DFT results

HSE predicts that a S_O center (next to 1 Ti) in K2Ti2O5 (potassium dititanate) in C2/m (1 in 20) has a calculated width of the largest electronic gap close to EF of 4.394 eV and a calculated E_gap (HOMO-LUMO) of 4.394 eV.
WC predicts that Rb2K2LiAgAs2 in P-1 (remark: doubtful: it includes the strain energy of another functional's geometry) has an E_form of -0.41 eV per atom.
HSE predicts that the Mo3W4Ta4 (110) surface in C2/m (8.9 Å film) (remark: doubtful: it includes the strain energy of another functional's geometry) has a surface energy σ of 3.48 J m-2.
vdW-DF3-opt2 gives SrBaNa2B2O6 in Cm (remark: doubtful) a reciprocal of the direction-averaged inverse hole effective mass of 2.262 m0.
r²SCAN gives a neutral Pd_Sn center in SnPd5Y in P4/mmm (28-atom cell) a mean outward relaxation of the nearest neighbours around the defect of -0.001 angstrom and a maximum displacement of a host atom from its unrelaxed position of 0.010 angstrom.
TASK predicts that HgCd2MgTe4 in Amm2 has a calculated width of the largest electronic gap close to EF of 1.234 eV and a calculated E_gap (HOMO-LUMO) of 1.234 eV.
GGA-PBEsol predicts that the VRbBr3 (10-10) surface in P6_3/mmc (12.7 Å film) has a total magnetic moment per atom of 0.60 μ_B/atom.
rev-vdW-DF2 predicts that NaO (disodium peroxide) in Immm has a calculated minimum direct band gap of 2.271 eV.
HSE predicts that a neutral Se_Sb center (6-fold site) in a sheet of BiSb2GaSe6 (20-atom cell, from the pure elements) (remark: doubtful: it includes the strain energy of another functional's geometry) has an energy of formation of 1.34 eV.
HSE03 predicts that CoY3Te in P2_1/m has a calculated electronic band gap of 0.00 eV.
r²SCAN predicts that an Al_Ag center in delafossite silver gallate in R-3m (1 in 7) has a substitution energy of -0.74 eV.
GGA-PBEsol gives a (010) film of IrNiO4 (about 12 Å thick ({110} on the underlying tetragonal axes), with N for the outermost O) a mean distance to the closest neighbouring atom of 1.885 angstrom, a thickness between the outermost atoms of 11.85 angstrom and a nearest-neighbour separation between a substitutional atom and the host film of 1.845 angstrom.
LDA predicts that the fluorite-type Ga2Au (111) surface (10.5 Å film) (remark: doubtful: it includes the strain energy of another functional's geometry) has a surface energy σ of 0.89 J m-2.
r²SCAN+rVV10 predicts that a Li_Cu center (6-fold site) in GaCu4P10 in R3m (1 in 8) has a density of states within about 0.4 eV of the Fermi energy of 0.346 states/eV per atom.
optPBE-vdW gives an Al_Si center (6-fold site) in CoTiSi4 in R-3m (1 in 16) (remark: doubtful: it includes the strain energy of another functional's geometry) a substitution energy of -0.25 eV.
HSE06+D3 predicts that GeGaBiSe in P3m1 has a V/N of 28.7 Å3/atom.
LDA+U gives Y substituting for Zr in ZrV2O7 in Pa-3 (1 in 4) a calculated width of the largest electronic gap close to EF of 2.677 eV and a calculated E_gap (HOMO-LUMO) of 0.000 eV. In experiments on undoped ZrV2O7 (Pa-3), the optical gap is 2.05 eV (ceramic, 298 K, UV-vis absorption).
TASK predicts that SnCdAg2S3Se in Cm has an average electron effective mass of 0.19 m0.
AM05 gives a neutral Zn vacancy (next to 2 Se and 2 Te) in Cd4Zn2Se5Te in Cm (36-atom cell, from the pure elements) (remark: doubtful: it includes the strain energy of another functional's geometry) an energy of formation of 2.51 eV.
HSE predicts that the In2Sr3As4 (110) surface in C2/m (12.1 Å film) has a calculated minimum direct band gap of 1.416 eV.
r²SCAN+rVV10 gives vanadium substituting for chromium in RhCr2 in Fd-3m (1 in 16) a substitution energy of -0.61 eV.
PET-MAD-S 1.6 (machine-learned potential) gives the (11-20) face of NaHS (sodium bisulfide) in R3m (15.5 Å film) a surface energy σ of 0.29 J m-2.
HSE predicts that the AgYCaS3 (001) surface in P2_1/m (8.8 Å film) has a calculated minimum direct band gap of 2.278 eV.
HSE predicts that Pd3Hf5 in P4/mmm has a density of states within about 0.2 eV of the Fermi energy of 0.545 states/eV per atom.
r²SCAN+D3(BJ)+SOC gives the Ag6YMg5 (001) surface in P2/m (21.3 Å film) a work function φ of 4.10 eV.
HSE predicts that an As_Sb center in Al2PSb in I-42d (1 in 16) has a substitution energy of -0.65 eV.
GGA-PBEsol predicts that In2TiF6 in C2/m has a shortest interatomic distance of 1.865 angstrom.
rMS-RPBEl gives Zn2Pd3O8 in C2/m a calculated minimum direct band gap of 1.558 eV.
AM05 predicts that Al6Cu5Ni in Cmmm has a density of states within about 0.4 eV of the Fermi energy of 0.234 states/eV per atom.
optB88-vdW predicts that FeIn2S4 in I-42m has a maximum atom-resolved spin moment of 3.271 Bohr magnetons.
HSE predicts that Ta4Sr4BaO15 in P3m1 has an E_form of -3.16 eV per atom.
r²SCAN gives a Mo_Al center (next to 3 C) in Al6C3N2 in R-3m (1 in 18) an a of 3.276 angstrom, a c lattice constant of 39.95 angstrom, an average distance from the dopant site to its 3 nearest neighbors of 1.994 angstrom and a volume change per atom of 0.662 %.